Compound; Symmetry; Functional; Energy difference between the n-type and p-type doping limits [eV]
AgCuInGaTe4; I-4; derived from HSE06, and from the study of doping limits (r2SCAN, against HSE06's band edges); 0.99